| Crystal | Space group | Case | Theory | Remark | Mean electron mass [m_e] |
|---|---|---|---|---|---|
| SrZrTeO6 | P312 | at 9 GPa | DFT-LDA | - | 0.54 |
| tungsten aluminum oxide WAlO<sub>4</sub> | C2/m | ε<sub>biax</sub> = +1% in the (100) plane | GLLB-SC | doubtful | 4.74 |
| SiSe<sub>2</sub> | Ibam | under uniaxial strain of -1.5% in the [100] direction | r²SCAN+D3(BJ) | doubtful: it relaxed to a cell whose proportions differ from the given one's by over 8% | 0.68 |
| barium zirconium hafnium oxide Ba<sub>2</sub>ZrHfO<sub>6</sub> | P4/mmm | - | SCAN | - | 0.52 |